Calculated properties

[PET-OMAD-S (machine-learned potential)] Ta2MoSi6 (C222): E_f = -0.56 eV per atom
[r²SCAN] ZnCu₂Ni (P4/mmm): E_f = -0.12 eV per atom
[PBE+D3(BJ)] MgZn7Te8 (Pm) (remark: doubtful: it includes the strain energy of another functional's geometry): E_f = -0.43 eV per atom
[r²SCAN] CuCr4FeS8 (F-43m) (remark: doubtful: it includes the strain energy of another functional's geometry): E_f = -0.91 eV per atom
[PET-OMAD-S (machine-learned potential)] NaI₃ (I4/mmm) (remark: doubtful: it includes the strain energy of another functional's geometry): E_f = -0.71 eV per atom
[GGA-PBEsol] IrPd₂PtSi₄ (Pm): E_f = -0.72 eV per atom
[GGA-PBEsol] ordered In₀.₂Al₀.₈N (R3̄m): E_f = -1.00 eV per atom
[GGA-PBE] ordered Hg₀.₈Zn₀.₂Te (I4̄m2): E_f = -0.20 eV per atom